Calculated properties

Formula; Functional; Fröhlich coupling α of the more strongly coupled carrier, with r2SCAN's phonons
β-PbF2; r2SCAN's bands and phonons, by Fröhlich's formula; 10.5